Computed values

Ru(acac)2(CO) adsorbed on Ru(10-15), acac: acetylacetonate / rev-vdW-DF2 / shortest Ru(adsorbate)–Ru(surface) bond length: 2.58 Å / minimum adsorbate–surface C–Ru distance: 2.04 Å / minimum adsorbate–surface O–Ru distance: 1.97 Å / d$_{max}$(C-C) within the adsorbate: 1.51 Å / longest intra-adsorbate C-O bond length: 1.35 Å / longest intra-adsorbate Ru-O bond length: 2.20 Å